Task: estimate the r2SCAN+rVV10 result for the reaction [C8H17S]* + Hf(NMe2)4 → NMe2* + [C8H17S]Hf(NMe2)3 (Hf(NMe2)4 = tetrakis(dimethylamido)hafnium) at a full inhibitor layer of 1-octanethiol (bound by OctSH + OH* → C8H17S* + H2O; 4.2 per nm²) on amorphous HfO2 with 6.7 OH/nm² (in-plane cell area 1.19 nm²) (remark: not checked against measurements; one patch of a glass that a learned potential made).
Answer: reaction energy from the separated reactants to the adsorbed products 1.98 eV

Task: estimate the transition-state theory on optB88-vdW//r2SCAN+rVV10 result for the reaction LaCp3 → C15H14La* + H* (by C-H scission, with the H going to the surface's N; LaCp3 = tris(cyclopentadienyl)lanthanum) on TiN (100), bare (1.16 nm² supercell, gas pressure 10 Pa) (remark: r2SCAN+rVV10 missed its lab check on sticking probabilities; the product can fall back, so it assumes a further step that takes 1 s; with estimated vibrations).
Answer: log10 of the net rate per site in s⁻¹ at 150 °C, ignoring competing reactions -8.1, log10 of the net rate per site in s⁻¹ at 250 °C, ignoring competing reactions -9.1, log10 of the net rate per site in s⁻¹ at 350 °C, ignoring competing reactions -9.9 and log10 of the net rate per site in s⁻¹ at 450 °C, ignoring competing reactions -10.4

Q: What does transition-state theory on ωB97M-V//r2SCAN+rVV10 give for the reaction O-H* + Ir(MeCp)(chd) → O-Ir(chd)* + MeCpH (Ir(MeCp)(chd) = (1,3-cyclohexadiene)(methylcyclopentadienyl)iridium) at a full inhibitor layer of (dimethylamino)trimethylsilane (bound by SiMe3(NMe2) + H* → SiC3H9* + C2H7N; 0.7 per nm²) on SiOCH, modeled as methylated amorphous SiO2 with 2.8 Si-CH3 and 1.4 OH per nm² (1.45 nm² supercell, gas pressure 10 Pa) (remark: not checked against measurements; one patch of a glass that a learned potential made; the slab may have a lower form; with estimated vibrations)?
A: The Arrhenius activation energy referenced to the adsorbed state at 250 °C is 2.06 eV, the log10(k/s⁻¹) from the adsorbed state at 250 °C is -6.6, the log k_b (base 10, backward reaction, s⁻¹) at 250 °C is 7.0, the Arrhenius activation energy for desorption of the gaseous product at 250 °C is 1.09 eV, the decadic logarithm of the rate constant for release of the gaseous product from the surface in s⁻¹ at 250 °C is 7.8 and the log10 of the reaction probability per impingement at T = 250 °C is -18.7.